In experiments on CaTiO3 (Pnma), the band gap is 3.6 eV (approximate). We ran PBEsol on tetragonal CaTiO3 and found that its calculated energy band gap is 2.3 eV.

We ran LDA on monoclinic RbYCdN2 (space group Pm) and found that its calculated energy band gap is 0.0 eV.

We ran PBE on tetragonal LuRh2As2 (space group P4/nmm) and found that its calculated energy band gap is 0.0 eV.

We ran PBEsol on orthorhombic SiGeO4 (space group Cmmm) (ε_biax = -2.25% in the (001) plane) and found that its calculated energy band gap is 3.4 eV.

We ran HSE06+D3(BJ) on trigonal Al2GaP2As (space group P3m1) and found that its calculated energy band gap is 1.9 eV.

We ran LAK on monoclinic AgS (space group C2/c) (ε_biax = -2.4% in the (001) plane) and found that its calculated energy band gap is 0.0 eV.

In the lab, unstrained AlN (adamantine, P63mc) shows a band gap of 6.2 eV (300 K). We ran PBE on cubic AlN (space group Fm-3m) (ε_biax = -1.5% in the (110) plane) and found that its calculated energy band gap is 4.3 eV.

When rhombohedral BiSbSeTe2 (space group R3m) (ε_biax = +1.2% in the (0001) plane) is calculated with r2SCAN+D4, the calculated energy band gap is 0.1 eV.

When trigonal MgCd5Se6 (space group P3m1) is calculated with HSE06@PBE, the calculated energy band gap is 1.7 eV.

We ran RPBE on triclinic Ca4HfN4 (space group P-1) (under biaxial strain of +2% in the (100) plane, other dimensions fixed) and found that its calculated energy band gap is 1.2 eV.

We ran PBE0@PBE on tetragonal K2MgH4 (space group I4/mmm) and found that its calculated energy band gap is 5.3 eV.

We ran HSE06 on Zn2SbAsO7 (space group C2/m) (on the lattice of Zn2VAsO7) and found that its calculated energy band gap is 3.2 eV.